Simulation summary

Cs3YSc2Se6 (space group C2/m, no. 12); r2SCAN + spin-orbit coupling; r2SCAN gap with SOC 1.68 eV
Y3RhIr2Ga2Sn (space group Amm2); r2SCAN; atomic volume 20 Å^3/atom
MnIr3 (space group C2/m, no. 12); r2SCAN; atomic volume 14 Å^3/atom
RuRhSi2 (space group Cm, no. 8); r2SCAN; bare conduction-electron plasma energy Ep 4.07 eV; lowest of the three principal unscreened plasma energies 2.73 eV; lowest bulk plasmon energy 23.10 eV; solar-weighted absorptance of an optically thick sample 52 %; visible light transmittance of a 10 nm film 26 %; width of the hyperbolic frequency range 0.00 eV
CaSnSb2 (space group I4/mcm, no. 140); r2SCAN+rVV10; reflectivity (450 nm) 53 %; reflectivity (550 nm) 54 %; reflectivity (633 nm) 52 %; reflectivity (650 nm) 52 %
Pb2NdAl3O8 (space group Pn-3m, no. 224); HSE06 (remark: 4f levels left out); computed VBM–CBM gap 4.1 eV
KNaIrF6 (space group P312, no. 149); r2SCAN; electron effective mass mn* (density of states) 8.1 m₀; effective conduction band density of states (300 K) 5.8e+20 cm^-3; separation between the lowest conduction band and the next one of the same spin 2.93 eV; spin splitting between the conduction band edges 2.75 eV; hole effective mass mh* 38 m₀; hole density-of-states effective mass 17 m₀
Ca3MgRh (space group C2/m); r2SCAN; number of electrons in occupied 4d states per Rh atom 9.1; occupied Rh 4d band center relative to the Fermi level -1.90 eV
ordered AlAs0.5P0.5 (space group P-4m2, no. 115); r2SCAN; number of electrons in occupied 3p states per Al atom 1.7; number of electrons in occupied 4s states per As atom 1.4; occupied As 4s band centre relative to the VBM -10.59 eV; number of electrons in occupied 4p states per As atom 3.9; occupied As 4p band centre relative to the VBM -2.35 eV; number of electrons in occupied 3p states per P atom 4.0
Rh3Sn4 (space group C2/m, no. 12); r2SCAN; C44 47.0 GPa; C55 40.8 GPa; C66 60.0 GPa; C15 -34.8 GPa; C25 1.0 GPa; C35 -19.9 GPa
CoNi8Ir2 (space group C2/m, no. 12); r2SCAN; worst-axis resistivity scaling figure of merit ρ0 × λ 12.8 ×10⁻¹⁶ Ω m²; current spin polarisation P 23 %
NbCoRuGa (space group F-43m, no. 216); r2SCAN; modulus of rigidity 81.0 GPa; Young's modulus (Y) 216 GPa; Poisson's ratio 0.33; ρ 9.56 g/cm³; K 216 GPa; universal anisotropy index A^U 0.86
U2Al3C4 (space group P63/mmc, no. 194); r2SCAN; largest sphere-integrated spin magnetic moment 1.55 μ_B; energy change from the most favourable altermagnetic order to the most favourable competing order -46 meV per magnetic atom
MgHfRh2 (space group Fm-3m, no. 225); r2SCAN; modulus of rigidity 79.9 GPa; Young's modulus (Y) 208 GPa; Poisson's ratio 0.30; ρ 10.7 g/cm³; K 172 GPa; universal anisotropy index A^U 0.00
Ba4OF6 (space group P42/nmc); r2SCAN; bulk modulus 57 GPa
RaCrN2 (space group Cmce); r2SCAN; computed electronic band gap Eg with SOC included 0.00 eV